Calculated properties

gaseous TeH(NiPr2), name: (diisopropylamido)hydridotellurium by ωB97X-D3(BJ) → distance from central Te to ligand H 1.670 Å, tellurium–nitrogen distance 1.995 Å, θ(H–Te–N) 100 deg